First-principles data

Formula, System, Method, Remark, Result
"Si(100)-(2×1) with one OH and one H on each dimer, all OH on the same side of the dimer row", "etch step (*Si)2(*SiH)Si(OH) + HF(g) + HF(g) → (*Si)2SiF(OH) + *SiH2 + HF(g) (HF breaking the Si-Si dimer bond, with a second HF as the proton's relay), 1.18 nm² cell", ωB97M-V//r2SCAN+rVV10 with a CCSD(T) cluster correction, "not checked against measurements; the surface is metastable, as it has a lower form", "pre-reaction coadsorption energy of both molecules, negative when bound -1.28 eV; net reaction energy including product desorption, relative to the separated reactants -1.45 eV; ΔE from separated reactants to adsorbed products, prior to desorption -1.90 eV; desorption energy of the volatile product 0.45 eV"
β-Si3N4(10-10) with 4.5 NH2 and 4.5 NH per nm², "etch step (*N)Si(OH)3 + H2O(g) + H2O(g) → *NH + H2O(g) + Si(OH)4(g) (H2O breaking the last Si-N back bond, with a second H2O as the proton's relay; once the site has reacted with 2 H2O; the site also has a dative bond to *NH2), 1.32 nm² cell", RPBE//r2SCAN+rVV10, not checked against measurements, ΔE_ads of the co-adsorbed reactant pair (negative if favorable) -0.44 eV; energy of the separated products relative to the separated reactants -1.08 eV; reaction energy before product desorption (relative to isolated reactants) -1.54 eV; energy required to desorb both gaseous products 0.45 eV